Calculations on SnO (F-43m) with r2SCAN+rVV10 (remark: doubtful: it includes the strain energy of another functional's geometry) yield an energy relative to the Cmc21 phase of 493.7 meV/atom. Calculations on NiAs (nickel arsenide) (#194) (wurtzite starting geometry) with PBEsol yield an energy relative to the Cmc21 phase of 314.9 meV/atom.